Calculated properties

NiZr4P (#124) | DFT-r2SCAN | a: 6.453 angstrom | cell length c: 5.346 angstrom